| Compound | Symmetry | Case | Method | Remark | Result |
|---|---|---|---|---|---|
| K3NdSb2O6 | #164 | - | r2SCAN | - | average volume per atom 19.6 A^3/atom |
| Fe5Ni3 | Cmmm | - | r2SCAN | - | bulk elastic modulus 180 GPa |
| copper vanadium telluride (CuV2Te4) | #12 | (11-4) face | r2SCAN | - | surface energy per unit area 0.35 J/m2 |
| ThRu3C | Pm-3m | - | r2SCAN | - | modulus of elasticity in shear 112 GPa; Young's modulus 289 GPa |
| Mg4CuIn | C2/c | (130) surface | r2SCAN | - | E_vac − EF 3.74 eV |
| Ag2CdGeSe3S | #8 | - | r2SCAN+rVV10 | - | modulus of elasticity in shear 13 GPa; Young's modulus 37 GPa |
| cadmium tin selenide (Cd2SnSe4) | #82 | - | PBEsol, with HSE06's band energies | - | μ(m*_DOS/m0)^(3/2) for holes 28 cm² V⁻¹ s⁻¹; basal-plane hole mobility (tetragonal, trigonal or hexagonal crystal) 76 cm² V⁻¹ s⁻¹ |
| hexagonal FeGe | P6/mmm | (10-13) surface | r2SCAN | - | surface energy per unit area 1.36 J/m2 |
| M-dysprosium orthotantalate | - | - | HSE06 | - | mass per unit volume 9.24 g cm⁻³; energy relative to competing phases 6 meV per atom |
| Sr3Ge2O7 | #139 | - | Boltzmann equation in r2SCAN | - | relative coherence contribution to the lattice thermal conductivity at 300 K (BTE, r2SCAN) 6.96 %; κph anisotropy ratio (max/min, 300 K, r2SCAN-BTE) 1.76; r2SCAN BTE phonon thermal conductivity κph in the direction of poorest heat conduction at 300 K 5.18 W/(m K); average phonon broadening relative to mode frequency at 300 K from the BTE with the r2SCAN functional 2.50 %; isotropic average of the lattice thermal conductivity at 300 K at the r2SCAN level 7.8 W/(m K) |
| LiLaSe2 | R-3m | - | HSE06 | - | high-frequency relative permittivity 5.85; wavenumber of the lowest optical phonon at the Γ point 103 cm⁻¹; highest phonon frequency at Γ with the non-analytical term correction 290 cm⁻¹ |
| CCTO (calcium copper titanium oxide) | - | (110) face | r2SCAN | - | surface energy per unit area 1.30 J/m2 |
| CdGaON | #31 | temperature: 300 | Boltzmann equation in r2SCAN | - | isotropic average of the lattice thermal conductivity tensor at 300 K (Boltzmann transport, r2SCAN meta-GGA) 22.91 W/(m K); lattice thermal conductivity along the least conductive direction at 300 K (r2SCAN) 16.9 W/(m K); κph anisotropy ratio (max/min, 300 K, r2SCAN-BTE) 1.75; average phonon broadening relative to mode frequency at 300 K from the BTE with the r2SCAN functional 0.84 %; relative coherence contribution to the lattice thermal conductivity at 300 K (BTE, r2SCAN) 0.37 % |
| ScHf2Sb | I-4 | - | r2SCAN | - | mass per unit volume 9.59 g cm⁻³; energy relative to competing phases 74 meV per atom; cohesion energy 5.35 eV per atom; density of states at the Fermi energy 0.79 per eV per atom |
| scandium copper selenide (Sc2CuSe) | #62 | - | r2SCAN | the magnetic order is undecided | total magnetic moment per atom 0.08 μB/atom |
| α-Bi2O2(SeO3) | - | gap: HSE06, wavelength: 589, thickness: 500 | r2SCAN with spin-orbit coupling, by independent particles and with the shift to HSE06's gap, where absorption reaches 1 per μm | by direct transitions alone, 0.14 eV above the indirect gap | optical absorption edge (taken at α = 1 μm⁻¹, SOC included) 3.86 eV |